Within r2SCAN+rVV10, the pristine monoclinic HfO2(-111) slab after swapping 3.1 O atoms per nm² for 2 Cl atoms each (in-plane supercell area: 1.31 nm2) (remark: from a provisional projection) is found to have a mean Cl-Hf ICOHP (added Cl bonded to 2 Hf) of -3.17 eV and a mean Cl-Hf bond order ICOBI (added Cl bonded to 2 Hf) of 0.48.